At the finite-field PBEsol level, those unreacted N-H bonds that were held in place (14 per cell) around the step N-H* + SiMe3(NMe2) → N-SiMe3* + HNMe2 on NH2/NH-terminated β-Si3N4(10-10) (4.5 NH2 nm⁻², 4.5 NH nm⁻²) (cell covering 1.3 square nanometres) (remark: not checked against measurements; each bond is taken as a local mode) shows a total stretching-mode intensity IIR before the reaction step (surface-normal field) of 24 km/mol.